Relaxed structures from a DFT study of ZrCl4 adsorbed on amorphous Si3N4 with 4.3 F and 4.3 NH per nm²

They can include metastable forms and reference structures, such as a clean host or a free molecule. Learned potentials proposed many of the starting structures, and made any amorphous part.

A slab (Cl4F5H18N41Si31Zr), relaxed in r2SCAN+rVV10 with the first 39 atoms held:
100
Lattice="10.7284 0 0 0.5929 10.8538 0 0 0 30" pbc="T T F"
H 2.188 4.547 5
H 5.754 2.33 5.18
H 10.494 4.261 5.169
H 3.997 7.335 5.398
H 6.981 8.052 5.417
H 3.483 2.948 5.589
H 6.258 10.457 5.727
H 5.228 4.859 5.786
Si 1.007 4.577 5.898
H 1.956 8.568 6.009
H 10.335 1.802 6.179
N 3.734 6.919 6.282
Si 5.192 1.868 6.478
N 3.711 2.662 6.536
N 8.811 6.255 6.483
H 2.967 10.382 6.474
N 5.474 0.144 6.553
H 8.732 0.884 6.606
H 11.187 8.916 6.608
N 0.959 6.191 6.706
Si 7.428 7.49 6.714
N 8.138 0.096 6.828
Si 4.791 5.75 6.882
Si 2.231 7.385 6.867
N 10.335 8.554 7.019
N 1.193 3.546 7.276
Si 10.277 6.88 7.401
N 3.258 10.443 7.433
Si 10.619 2.415 7.501
N 6.178 6.616 7.522
Si 6.697 0.455 7.707
N 6.376 2.136 7.84
Si 2.889 3.427 7.774
Si 9.291 9.658 7.783
Si 8.696 4.95 7.914
N 7.897 8.588 7.904
N 9.094 3.269 7.985
N 3.942 4.813 8.137
N 2.371 7.853 8.543
Si 2.261 0.796 8.621
N 0.536 1.135 8.567
Si 3.485 9.263 8.637
Si 7.494 3.034 8.819
N 9.791 5.96 8.79
N 7.268 4.741 8.878
N 3.086 2.264 8.997
N 4.981 8.644 9.034
Si 6.642 8.918 9.04
Si 6.425 6.202 9.214
N 7.109 10.532 9.349
N 9.65 10.489 9.323
Si 3.932 5.093 9.826
N 3.406 10.558 9.818
Si 10.514 0.267 9.909
Si 1.963 7.056 10.094
N 7.059 7.584 10.077
N 5.01 6.293 10.238
N 2.3 5.333 10.268
N 7.783 2.458 10.422
Si 10.007 5.746 10.457
Si 8.424 10.31 10.529
Si 3.658 2.457 10.626
N 4.652 3.8 10.638
Si 4.694 7.943 10.642
N 11.102 7.047 10.725
N 0.932 9.703 10.697
N 10.497 4.114 10.832
N 3.021 7.988 11.136
N 4.738 1.265 11.212
Si 9.413 2.758 11.242
N 10.472 1.373 11.263
Si 1.431 4.246 11.339
Si 4.364 10.709 11.279
Si 10.628 8.537 11.427
N 8.961 8.846 11.398
Si 6.458 1.739 11.485
N 8.69 6.006 11.524
Si 7.914 7.501 11.526
N 2.208 2.713 11.552
H 4.996 4.083 11.55
N 5.248 9.271 11.63
N 7.325 0.346 11.879
Si 2.15 9.35 11.861
Si 1.268 1.418 12.215
N 2.904 10.844 12.323
H 8.72 5.466 12.382
H 5.542 9.138 12.59
F 6.31 2.76 12.692
F 8.968 3.047 12.737
H 7.599 0.051 12.807
F 1.419 4.965 12.764
F 7.007 7.554 12.833
N 0.925 8.579 12.906
H 1.217 7.622 13.124
F 0.836 1.851 13.666
Cl 9.871 10.829 14.508
Cl 9.867 6.88 14.781
Zr 11.032 8.899 15.223
Cl 2.667 8.852 15.424
Cl 10.548 9.063 17.506

A slab (Cl4F5H18N41Si31Zr), relaxed in r2SCAN+rVV10 with the first 39 atoms held:
100
Lattice="10.7284 0 0 0.5929 10.8538 0 0 0 30" pbc="T T F"
H 2.188 4.547 5
H 5.754 2.33 5.18
H 10.494 4.261 5.169
H 3.997 7.335 5.398
H 6.981 8.052 5.417
H 3.483 2.948 5.589
H 6.258 10.457 5.727
H 5.228 4.859 5.786
Si 1.007 4.577 5.898
H 1.956 8.568 6.009
H 10.335 1.802 6.179
N 3.734 6.919 6.282
Si 5.192 1.868 6.478
N 3.711 2.662 6.536
N 8.811 6.255 6.483
H 2.967 10.382 6.474
N 5.474 0.144 6.553
H 8.732 0.884 6.606
H 11.187 8.916 6.608
N 0.959 6.191 6.706
Si 7.428 7.49 6.714
N 8.138 0.096 6.828
Si 4.791 5.75 6.882
Si 2.231 7.385 6.867
N 10.335 8.554 7.019
N 1.193 3.546 7.276
Si 10.277 6.88 7.401
N 3.258 10.443 7.433
Si 10.619 2.415 7.501
N 6.178 6.616 7.522
Si 6.697 0.455 7.707
N 6.376 2.136 7.84
Si 2.889 3.427 7.774
Si 9.291 9.658 7.783
Si 8.696 4.95 7.914
N 7.897 8.588 7.904
N 9.094 3.269 7.985
N 3.942 4.813 8.137
N 2.371 7.853 8.543
Si 2.262 0.801 8.618
N 0.536 1.132 8.562
Si 3.481 9.265 8.645
Si 7.495 3.033 8.819
N 9.801 5.96 8.791
N 7.267 4.739 8.875
N 3.075 2.276 9.012
N 4.982 8.655 9.037
Si 6.642 8.921 9.038
Si 6.428 6.205 9.215
N 9.65 10.489 9.324
N 7.113 10.532 9.351
Si 3.932 5.099 9.828
N 3.406 10.569 9.818
Si 10.523 0.251 9.903
Si 1.952 7.068 10.091
N 7.062 7.592 10.072
N 5.011 6.3 10.229
N 2.299 5.343 10.278
N 7.789 2.445 10.419
Si 9.996 5.75 10.459
Si 8.43 10.312 10.531
Si 3.656 2.466 10.643
Si 4.692 7.945 10.641
N 4.645 3.811 10.654
N 0.932 9.681 10.682
N 10.498 4.116 10.843
N 11.101 7.041 10.768
N 3.015 8.018 11.085
N 4.743 1.27 11.218
Si 9.417 2.747 11.243
N 10.484 1.365 11.253
Si 1.427 4.255 11.333
Si 4.373 10.711 11.273
N 8.962 8.846 11.422
Si 6.467 1.748 11.492
N 8.64 5.974 11.474
Si 7.908 7.493 11.525
Si 10.633 8.533 11.472
N 2.207 2.733 11.592
H 4.977 4.107 11.568
N 5.25 9.27 11.639
Si 2.166 9.352 11.842
N 7.376 0.378 11.894
Si 1.267 1.411 12.218
N 2.915 10.846 12.32
H 8.724 5.488 12.363
H 5.407 9.089 12.626
F 6.309 2.774 12.69
F 8.979 3.028 12.74
F 1.386 5.014 12.776
F 7.004 7.55 12.827
H 7.952 10.752 12.782
N 0.971 8.601 12.942
H 0.647 9.271 13.642
F 0.778 1.764 13.674
Cl 3.75 6.801 13.842
Cl 9.78 6.599 14.356
Zr 1.453 6.787 14.598
Cl 1.661 4.911 15.98
Cl 1.559 8.534 16.144

A slab (Cl4F5H18N41Si31Zr), relaxed in r2SCAN+rVV10 with the first 39 atoms held:
100
Lattice="10.7284 0 0 0.5929 10.8538 0 0 0 30" pbc="T T F"
H 2.188 4.547 5
H 5.754 2.33 5.18
H 10.494 4.261 5.169
H 3.997 7.335 5.398
H 6.981 8.052 5.417
H 3.483 2.948 5.589
H 6.258 10.457 5.727
H 5.228 4.859 5.786
Si 1.007 4.577 5.898
H 1.956 8.568 6.009
H 10.335 1.802 6.179
N 3.734 6.919 6.282
Si 5.192 1.868 6.478
N 3.711 2.662 6.536
N 8.811 6.255 6.483
H 2.967 10.382 6.474
N 5.474 0.144 6.553
H 8.732 0.884 6.606
H 11.187 8.916 6.608
N 0.959 6.191 6.706
Si 7.428 7.49 6.714
N 8.138 0.096 6.828
Si 4.791 5.75 6.882
Si 2.231 7.385 6.867
N 10.335 8.554 7.019
N 1.193 3.546 7.276
Si 10.277 6.88 7.401
N 3.258 10.443 7.433
Si 10.619 2.415 7.501
N 6.178 6.616 7.522
Si 6.697 0.455 7.707
N 6.376 2.136 7.84
Si 2.889 3.427 7.774
Si 9.291 9.658 7.783
Si 8.696 4.95 7.914
N 7.897 8.588 7.904
N 9.094 3.269 7.985
N 3.942 4.813 8.137
N 2.371 7.853 8.543
Si 2.266 0.801 8.617
N 0.541 1.137 8.56
Si 3.481 9.264 8.639
Si 7.496 3.031 8.818
N 9.796 5.958 8.79
N 7.268 4.737 8.881
N 3.085 2.272 9.004
N 4.98 8.645 9.04
Si 6.639 8.918 9.035
Si 6.415 6.193 9.206
N 7.105 10.53 9.348
N 9.645 10.507 9.318
Si 3.923 5.098 9.829
N 3.422 10.568 9.809
Si 10.527 0.255 9.898
Si 1.953 7.074 10.112
N 7.069 7.57 10.056
N 5.006 6.3 10.229
N 2.296 5.344 10.286
N 7.789 2.445 10.42
Si 10.028 5.743 10.454
Si 8.424 10.335 10.521
Si 3.66 2.461 10.636
N 4.647 3.809 10.647
Si 4.674 7.945 10.645
N 0.957 9.679 10.629
N 11.092 7.057 10.745
N 10.504 4.105 10.827
N 3.018 8.002 11.147
N 4.75 1.269 11.217
Si 9.426 2.743 11.237
N 10.484 1.359 11.257
Si 4.374 10.709 11.264
Si 1.433 4.244 11.353
N 8.95 8.86 11.391
Si 6.465 1.753 11.492
N 8.704 6.002 11.522
Si 7.95 7.496 11.464
Si 10.638 8.568 11.451
N 2.212 2.711 11.574
H 4.969 4.106 11.564
N 5.273 9.27 11.622
N 7.378 0.387 11.895
Si 2.126 9.365 11.872
Si 1.275 1.4 12.217
N 2.932 10.843 12.316
H 8.705 5.448 12.371
H 5.455 9.153 12.615
F 6.311 2.783 12.694
F 8.98 3.048 12.733
F 1.391 4.939 12.787
F 7.035 7.522 12.825
H 7.955 10.754 12.779
N 0.857 8.787 12.888
H 0.955 8.109 13.631
F 0.798 1.78 13.673
Cl 4.62 5.875 13.719
Cl 8.43 5.903 14.994
Zr 6.296 6.885 15.022
Cl 6.131 9.241 15.099
Cl 5.587 6.338 17.156

A slab (Cl4F5H18N41Si31Zr), relaxed in r2SCAN+rVV10 with the first 39 atoms held:
100
Lattice="10.7284 0 0 0.5929 10.8538 0 0 0 30" pbc="T T F"
H 2.188 4.547 5
H 5.754 2.33 5.18
H 10.494 4.261 5.169
H 3.997 7.335 5.398
H 6.981 8.052 5.417
H 3.483 2.948 5.589
H 6.258 10.457 5.727
H 5.228 4.859 5.786
Si 1.007 4.577 5.898
H 1.956 8.568 6.009
H 10.335 1.802 6.179
N 3.734 6.919 6.282
Si 5.192 1.868 6.478
N 3.711 2.662 6.536
N 8.811 6.255 6.483
H 2.967 10.382 6.474
N 5.474 0.144 6.553
H 8.732 0.884 6.606
H 11.187 8.916 6.608
N 0.959 6.191 6.706
Si 7.428 7.49 6.714
N 8.138 0.096 6.828
Si 4.791 5.75 6.882
Si 2.231 7.385 6.867
N 10.335 8.554 7.019
N 1.193 3.546 7.276
Si 10.277 6.88 7.401
N 3.258 10.443 7.433
Si 10.619 2.415 7.501
N 6.178 6.616 7.522
Si 6.697 0.455 7.707
N 6.376 2.136 7.84
Si 2.889 3.427 7.774
Si 9.291 9.658 7.783
Si 8.696 4.95 7.914
N 7.897 8.588 7.904
N 9.094 3.269 7.985
N 3.942 4.813 8.137
N 2.371 7.853 8.543
Si 2.266 0.799 8.616
N 0.542 1.137 8.56
Si 3.482 9.263 8.636
Si 7.495 3.033 8.816
N 9.793 5.96 8.793
N 7.269 4.739 8.883
N 3.084 2.269 9.002
N 4.979 8.641 9.032
Si 6.64 8.916 9.038
Si 6.419 6.198 9.211
N 7.106 10.531 9.347
N 9.646 10.509 9.315
Si 3.925 5.096 9.827
N 3.424 10.565 9.808
Si 10.528 0.252 9.894
Si 1.954 7.074 10.113
N 7.058 7.577 10.069
N 5.006 6.294 10.238
N 2.298 5.343 10.284
N 7.787 2.447 10.418
Si 10.015 5.753 10.461
Si 8.427 10.325 10.517
Si 3.66 2.458 10.63
N 4.653 3.801 10.63
Si 4.685 7.945 10.639
N 0.962 9.675 10.621
N 11.095 7.056 10.749
N 10.494 4.109 10.825
N 4.748 1.268 11.219
Si 9.424 2.742 11.232
N 3.024 7.995 11.158
N 10.483 1.359 11.255
Si 1.427 4.244 11.338
Si 4.373 10.708 11.264
Si 10.632 8.569 11.442
N 8.95 8.857 11.377
Si 6.466 1.746 11.484
H 4.99 4.093 11.541
N 8.704 6.021 11.538
Si 7.915 7.509 11.51
N 2.211 2.714 11.568
N 5.274 9.274 11.615
N 7.38 0.382 11.888
Si 2.126 9.366 11.872
Si 1.273 1.403 12.209
H 8.629 5.402 12.334
N 2.927 10.85 12.309
H 5.484 9.121 12.595
F 6.316 2.769 12.693
F 8.979 3.045 12.73
F 1.384 4.937 12.779
F 7.028 7.56 12.841
H 7.992 10.762 12.777
N 0.845 8.804 12.883
F 0.802 1.788 13.669
H 0.912 8.157 13.655
Cl 4.514 5.147 13.871
Cl 3.941 8.758 14.868
Zr 3.527 6.537 15.451
Cl 1.227 6.278 15.655
Cl 4.502 6.114 17.51
